Computed values

orthorhombic GeLa4N2 (#63) by r2SCAN → volume 23.2 A^3/atom
hexagonal BSb2Ti6 (#189) by r2SCAN → volume 16.7 A^3/atom